| Crystal | Symmetry | Method | Remark | Result |
|---|---|---|---|---|
| Br₆CeLa | Amm2 | HSE06 | - | calculated smallest direct gap 4.03 eV |
| AgI₅Tl₃ | P-62c | r²SCAN+rVV10 | - | energy above the hull (EAH) 0.0 meV atom⁻¹; atomisation energy per atom 2.51 eV per atom; ρ 7.22 g/cm^3; formation energy with SOC -0.509 eV per atom |
| AuPd₂Si₄ | R-3m | r2SCAN | - | interband contribution to ε_2 at 0.5 eV 69; interband contribution to ε_2 at 0.75 eV 35; interband contribution to ε_2 at 1 eV 29; interband contribution to ε_2 at 1.25 eV 27; interband contribution to ε_2 at 1.5 eV 22; interband contribution to ε_2 at 2 eV 16 |
| Ag₂CdF₆ | P-1 | r2SCAN | - | formation energy per atom -1.7 eV per atom |
| AlSbTe₃ | P2₁/m | r²SCAN+rVV10 | elastically unstable | elastic stiffness C11 36.0 GPa; elastic stiffness C12 9.0 GPa; elastic stiffness C13 7.7 GPa; elastic stiffness C22 58.9 GPa; elastic stiffness C23 10.9 GPa; elastic stiffness C33 39.1 GPa |
| Ra2ZnReO6 | Fm-3m | r2SCAN | - | DOS at the Fermi level 0.39 per eV per atom |
| Ag₃CaGa₂ | P6/mmm | r2SCAN | - | EFG tensor eigenvalue V_zz for Ca 0.67 ×10²¹ V/m²; η_Q(Ca) 0.00; absolute value of eQV_zz/h at the calcium nucleus 0.664 MHz; Ca NQR frequency ν_NQR (highest line) 0.142 MHz; EFG tensor eigenvalue V_zz for Ag 3.85 ×10²¹ V/m²; η_Q(Ag) 0.54 |
| Cu₄Dy₃Sn₄ | Immm | r2SCAN | - | L* value 75; color coordinate a* -1; yellowness (b*) -2; C* (CIELAB color) 2 |